* C6MoNbW4 [P-6m2, hexagonal]: GGA-PBEsol D(E) averaged from about 0.4 eV below to about 0.4 eV above E_F 0.268 states/eV per atom
* As2BGa [P-4m2, tetragonal], on the lattice of GaBP2: GGA-PBEsol D(E) averaged from about 0.2 eV below to about 0.2 eV above E_F 0.013 states/eV per atom, G_VRH 69.62 GPa, isotropic Young's modulus in the Voigt–Reuss–Hill (VRH) scheme 183.9 GPa, C11 280.8 GPa, C12 86.83 GPa, C13 134.3 GPa
* MoS4W, 2D form: vdW-DF-cx ionization potential (IP) 5.94 eV
* rocksalt PbTe [Fm-3m, cubic]: GW (G0W0@PBE) calculated E_gap 0.96 eV; vs lab value: band gap = 0.3 eV (298 K)